compound  symmetry  system  method  remark  result  experimental value
TmPd2Si2  I4/mmm  -  hybrid DFT (HSE06)  -  magnetic moment per atom 0.25 μB/atom  -
InCo<sub>4</sub>S<sub>8</sub>(001) slab  F-43m, cubic  9.6 Å thick layer  hybrid DFT (HSE06)  doubtful: it includes the strain energy of another functional's geometry  γ<sub>surf</sub> 0.33 J m⁻²  -
KZn4Bi3  R-3m  -  DFT-PBEsol  -  cell volume per atom 27.9 A^3/atom  -
SnCa<sub>2</sub>Ba(001) slab  Cmcm, orthorhombic  4.5 Å thick layer  DFT (r2SCAN)  -  mean NN distance 3.364 Å; film thickness measured between the outermost atomic centers 3.323 Å; shortest interatomic distance 3.207 Å  -
orthorhombic BeSiN<sub>2</sub>  -  As<sub>Si</sub> center, 1/8 substitution  hybrid DFT (HSE06)  -  lattice parameter a 5.013 Å; b-axis length 5.735 Å; c 4.701 Å; mean distance between the dopant and its 4 nearest neighbours 1.899 Å; ΔV<sub>atom</sub>/V<sub>atom</sub> 1.995 %  -
Al<sub>2</sub>NiTi  -  (001) thin film, thickness ≈ 12 Å, indices referred to the ordered cell, Cu substituted for the outermost Al  DFT (LDA)  -  WF 4.72 eV  -
Y2MnPt3Si4  P-4m2  neutral Pt vacancy (4-fold site), 30-atom cell, from the pure elements  DFT-PBEsol  -  ΔE<sub>f</sub> 3.35 eV  -
perovskite ScYO<sub>3</sub>  -  La<sub>Y</sub> center, 1/8 substitution  hybrid DFT (HSE06)  -  lattice parameter a 5.709 Å; b-axis length 7.939 Å; c 5.445 Å; mean distance between the dopant and its 6 nearest neighbours 2.471 Å; ΔV<sub>atom</sub>/V<sub>atom</sub> 1.183 %  -
HgK<sub>2</sub>Cl<sub>4</sub>(001) slab  C2/m, monoclinic  13.8 Å thick layer  DFT (r2SCAN)  -  γ<sub>surf</sub> 0.14 J m⁻²  -
Pd<sub>3</sub>S<sub>2</sub>  R32, rhombohedral  -  optB88-vdW  doubtful: it includes the strain energy of another functional's geometry  enthalpy of formation -0.27 eV/atom  -
Zr<sub>3</sub>ScN  Pm-3m, cubic  -  DFT (r2SCAN)  -  electronic DOS in a window of about ±0.4 eV centered on the Fermi energy 0.865 states/eV per atom  -
NiPdCaP<sub>2</sub>(100) slab  I-4m2, tetragonal  8.0 Å thick layer  DFT (r2SCAN)  -  mean NN distance 2.393 Å; film thickness measured between the outermost atomic centers 6.168 Å; shortest interatomic distance 2.204 Å  -
Al<sub>4</sub>In<sub>4</sub>PAs<sub>7</sub>  R3m, rhombohedral  Vac<sub>Al</sub><sup>0</sup> center (site 3 of 4), 48-atom supercell  DFT-PBEsol  -  theoretical HOMO-LUMO gap 0.000 eV  -
Y<sub>2</sub>Ba<sub>2</sub>Ge<sub>2</sub>O  I4/mmm, tetragonal  N<sub>O</sub> center, 1/5 substitution  hybrid DFT (HSE06)  -  ΔE<sub>sub</sub> 3.06 eV  -
HfSi<sub>2</sub>C<sub>3</sub>(100) slab  Imm2, orthorhombic  8.0 Å thick layer  DFT-PBEsol  -  γ<sub>surf</sub> 2.09 J m⁻²  -
Zr<sub>6</sub>GeBi<sub>2</sub>(10-10) slab  P-62m, hexagonal  13.2 Å thick layer  DFT (r2SCAN)  -  electronic DOS in a window of about ±0.2 eV centered on the Fermi energy 0.796 states/eV per atom  -
In<sub>2</sub>PdLa<sub>3</sub>Mg<sub>3</sub>  -  (10-10) thin film, ~13 Å thick, indexed on the ordered crystal's axes  DFT-PBEsol  -  lattice parameter a 4.699 Å; b-axis length 7.612 Å; mean NN distance 2.962 Å; vertical distance between the top and bottom atoms 11.58 Å  -
Cu<sub>9</sub>Ag(100) slab  Cmmm, orthorhombic  7.3 Å thick layer  hybrid DFT (HSE06)  doubtful: the k-mesh, or the interpolation on it, may be too coarse  electronic DOS in a window of about ±0.2 eV centered on the Fermi energy 0.231 states/eV per atom  -
Sr2Au2PAs  P-6m2  (11-20) surface, 11.0 Å film  hybrid DFT (HSE06)  -  CBM depth below vacuum 3.47 eV  -
Ga<sub>2</sub>AgSc<sub>2</sub>  P4/mbm, tetragonal  -  MS0  -  electronic DOS in a window of about ±0.4 eV centered on the Fermi energy 0.583 states/eV per atom  -
GeSi4  I41/a  As substituting for Ge, 1 in 8  hybrid DFT (HSE06)  doubtful: the k-mesh, or the interpolation on it, may be too coarse  theoretical largest spacing between adjacent energy levels near the Fermi level 1.074 eV  Si0.8Ge0.2 (alloy, amorphous): optical gap = 1.62 eV (film, hydrogenated (a-Si1-xGex:H), glow discharge)
CuAuZr  -  (100) thin film, roughly 8 Å in thickness, outermost Au sites occupied by Pt  hybrid DFT (HSE06)  doubtful  WF 3.96 eV  -
D022 Pd<sub>3</sub>V  -  Ta<sub>V</sub> center, 1/8 substitution  DFT (r2SCAN)  doubtful  total magnetic moment per cell 9.241 Bohr magnetons  -
3R-CuLaO<sub>2</sub>  -  Ge<sub>Cu</sub> center, 1/8 substitution  DFT (r2SCAN)  -  total magnetic moment per cell 1 Bohr magnetons; largest single-site spin moment (m<sub>max</sub>) 0.108 Bohr magnetons  -
Zr<sub>3</sub>MgN  Pmmm, orthorhombic  Vac<sub>N</sub><sup>0</sup> center, 30-atom cell, chemical potentials of the pure elements  PET-MAD-S 1.6 (machine-learned potential)  -  ΔE<sub>f</sub> 4.64 eV  -
Bi<sub>3</sub>La<sub>8</sub>Te<sub>4</sub>Se  R-3m, rhombohedral  Vac<sub>La</sub><sup>0</sup> center (next to 3 Bi and 3 Te), 32-atom cell, chemical potentials of the pure elements  r²SCAN+D3(BJ)  -  ΔE<sub>f</sub> 2.56 eV  -
RuKO<sub>3</sub>  R-3m, rhombohedral  -  SevenNet-l3i5 (machine-learned potential)  -  cell volume per atom 14.6 A^3/atom  -
HfCrSi  Pnma  V substituting for Hf, 1 in 8  DFT (r2SCAN)  -  electronic DOS in a window of about ±0.4 eV centered on the Fermi energy 0.625 states/eV per atom  -
NiCaO<sub>3</sub>  I4/mcm, tetragonal  -  PBEsol+DMFT  -  theoretical band gap 0.00 eV  -
Si<sub>8</sub>CGe<sub>7</sub>  Pm, monoclinic  -  DFT (r2SCAN)  -  lattice parameter a 6.625 Å; b-axis length 3.827 Å; c 12.67 Å; cell angle beta (conventional cell) 99.99 °  -
perovskite-type Rh<sub>3</sub>LaB  -  -  DFT-PBEsol  -  electronic DOS in a window of about ±0.4 eV centered on the Fermi energy 0.579 states/eV per atom  -
GaMo<sub>2</sub>C MAX phase  -  Au<sub>Mo</sub> center, 1/16 substitution  DFT-PBEsol  -  electronic DOS in a window of about ±0.4 eV centered on the Fermi energy 0.541 states/eV per atom  -